We ran LDA on PbAl₂TiO₆ (#155) (at 6 GPa) and found that its directional harmonic mean hole mass ⟨1/mh*⟩⁻¹ is 1.388 m₀.
When CsGeI3 (R3m) (+0.5% biaxial strain in the (11-20) plane) is calculated with optB86b-vdW, the directional harmonic mean hole mass ⟨1/mh*⟩⁻¹ is 0.157 m₀.
We ran PBEsol on Pb₂ZrSnO₆ (#25) and found that its directional harmonic mean hole mass ⟨1/mh*⟩⁻¹ is 0.617 m₀.
We ran LDA on InGa₃S₄ (#156) and found that its directional harmonic mean hole mass ⟨1/mh*⟩⁻¹ is 0.355 m₀.
When SnHfO₄ (#113) is calculated with WC, the directional harmonic mean hole mass ⟨1/mh*⟩⁻¹ is 1.774 m₀.
We ran BLYP+D3(BJ) on moschelite (HgI) (I4/mmm) (+1.5% uniaxial strain along [100], other dimensions held) and found that its directional harmonic mean hole mass ⟨1/mh*⟩⁻¹ is 0.368 m₀, its strain energy is 0.951 meV per atom and its longitudinal stress in uniaxial tension (+) or compression (−) is 0.636 GPa.
When orthorhombic magnesium germanium nitride (+3% biaxial strain in the (001) plane, other dimensions held) is calculated with PBEsol, the directional harmonic mean hole mass ⟨1/mh*⟩⁻¹ is 0.523 m₀, the strain energy is 23.51 meV per atom and the mean biaxial stress (tension positive) is 10.15 GPa.
When defect chalcopyrite cadmium gallium telluride is calculated with LDA, the directional harmonic mean hole mass ⟨1/mh*⟩⁻¹ is 0.183 m₀.
When B-Nb2O5 (C2/c) (-1% uniaxial strain along [100]) is calculated with PBE, the directional harmonic mean hole mass ⟨1/mh*⟩⁻¹ is 3.759 m₀.
We ran PBE on SiO2 (P6222) (at 2.5 GPa) (remark: doubtful) and found that its directional harmonic mean hole mass ⟨1/mh*⟩⁻¹ is 2.754 m₀.
We ran r2SCAN on HfZrSi₂O₈ (#12) (remark: doubtful) and found that its directional harmonic mean hole mass ⟨1/mh*⟩⁻¹ is 2.555 m₀.
When AlSc₂Ga₃N₆ (#156) is calculated with PBEsol, the directional harmonic mean hole mass ⟨1/mh*⟩⁻¹ is 0.685 m₀.
We ran rVV10 on InB₂N₂P (#8) and found that its directional harmonic mean hole mass ⟨1/mh*⟩⁻¹ is 1.093 m₀.
We ran rSCAN on MgZn4S3Se2 (R3m) (-2.4% biaxial strain in the (0001) plane, other dimensions held) and found that its directional harmonic mean hole mass ⟨1/mh*⟩⁻¹ is 0.420 m₀.
We ran AM05 on Mg₂ZrSnO₆ (#123) (remark: doubtful) and found that its directional harmonic mean hole mass ⟨1/mh*⟩⁻¹ is 1.478 m₀.
We ran PBEsol on chalcopyrite LiInS2 (I-42d) and found that its directional harmonic mean hole mass ⟨1/mh*⟩⁻¹ is 0.575 m₀, its G_VRH is 15.72 GPa, its E_Hill is 41.52 GPa, its elastic tensor component C11 is 47.89 GPa and its elastic tensor component C12 is 30.06 GPa.